Simulation summary

tetragonal Ga4Al3As6Sb (I-4m2)
functional: PBEsol
m_e*: 0.06 mₑ

rhombohedral Sr3VMnO8 (R3m)
functional: PBEsol+U
maximum local spin moment: 1.612 μB